Computed values

Within OFR2, monoclinic Ag4ScY (C2/m) is found to have an energy of formation of -0.3 eV/atom.
rhombohedral Al2NP (R3m) (P = 5 GPa) was studied in r²SCAN, where its lattice constant a equals 3.409 Å, its lattice constant c equals 17.19 Å, its density equals 2.849 g/cm³, its mean distance to the nearest neighbour equals 2.004 Å, its shortest distance from N to its first shell of neighbours equals 1.880 Å and its longest distance from N to its first shell of neighbours equals 2.034 Å.
PbGe3Si (Imm2) (+1.5% uniaxial strain along [010]) was studied in GGA-PBEsol, where its density of states within about 0.2 eV of the Fermi level equals 0.114 states/eV per atom, its energy relative to the unstrained cell equals 1.279 meV/atom and its uniaxial stress, positive in tension equals 1.042 GPa.
zinc-blende BeS (F-43m) (at 3 GPa) was studied in GGA-PBEsol (remark: without LO-TO splitting), where its top optical phonon equals 601 cm-1.
hexagonal SnCdSr (P6_3mc) was studied in GGA-PBEsol, where its elastic constant C33 equals 56.02 GPa, its elastic constant C44 equals 39.30 GPa, its Poisson's ratio (Hill average) equals 0.208, its longitudinal speed of sound in a polycrystal equals 3.668 km/s, its transverse speed of sound in a polycrystal equals 2.228 km/s and its elastic Debye temperature equals 241.3 K.
As measured, unstrained AlN (zincblende, F-43m) has a band gap of 5.4 eV (298 K). cubic AlN (F-43m) (+1.5% strain applied along the [111] axis) was studied in PBE0, where its calculated band gap equals 5.2 eV.
Within rev-vdW-DF2, cubic AlNiGe (F-43m) (+1.6% strain applied along the [110] axis) is found to have a density of states within about 0.2 eV of the Fermi level of 0.357 states/eV per atom, a mean Fermi velocity of 8.584 10⁵ m/s, an energy relative to the unstrained cell of 1.579 meV/atom and a uniaxial stress, positive in tension of 2.155 GPa.
Y3RuZn2 (P4/mmm) was studied in HSE (remark: without LO-TO splitting), where its top optical phonon equals 200 cm-1.
rhombohedral Ga4HgP4Se (R3m) was studied in r²SCAN, where its calculated band gap equals 1.2 eV.
rhombohedral In4HgAs4Se (R3m) was studied in HISS, where its calculated band gap equals 0.7 eV.
Mg3Zn4O7 (R3m) was studied in r²SCAN, where its energy of formation equals -2.1 eV/atom.
trigonal Nb3ZrC2N2 (P3m1) was studied in GGA-PBEsol, where its energy of formation equals -0.8 eV/atom.